Calculated properties

1. ruthenium palladium germanide RuPd$_3$Ge$_4$ (Pm, monoclinic): r2SCAN volume 15.7 Å³/atom